Simulation summary

Be3Ca on amorphous SiO2 by r2SCAN with HSE06 band edges (remark: a learned potential made the glass; doubtful) → hole barrier 6.15 eV
HfGeO4(001) deposited on HgCdTe2(001) [zincblende (100)] by r2SCAN+rVV10 → work of separation 0.296 J/m², shortest distance across 2.82 Å, interface dipole 0.00287 eV
Ta4AlC3(0001) deposited on cubic ZnS(110) by r2SCAN+rVV10 (remark: this method failed a lab check: work of separation) → work of separation 2.34 J/m²
cubic GeTe(100) on a Sb2TeSe2(0001) substrate, fit 2 by r2SCAN+rVV10 with HSE06 band edges → valence offset (film less substrate) 0.773 eV, conduction offset (film less substrate) 0.550 eV
V3B4(112)/RbYS2(0001) interface by r2SCAN+rVV10 with HSE06 band edges (remark: this method failed a lab check: a barrier's change between two metals on one substrate) → electron barrier 2.92 eV, hole barrier 0.301 eV
FePt(101)/CaCd2Sb2(0001) interface by r2SCAN+rVV10 with HSE06 band edges (remark: this method failed a lab check: a barrier's change between two metals on one substrate) → electron barrier 0.233 eV, hole barrier 0.347 eV
I4/mcm W2B(101) on Fm-3m TiN(100), fit 2 by r2SCAN+rVV10 → work of separation 2.55 J/m², shortest distance across 2.15 Å, contact potential 1.65 eV
SrZnF4(101) deposited on MgB4(001) by r2SCAN+rVV10 → work of separation 1.80 J/m², shortest distance across 1.46 Å, interface dipole 0.512 eV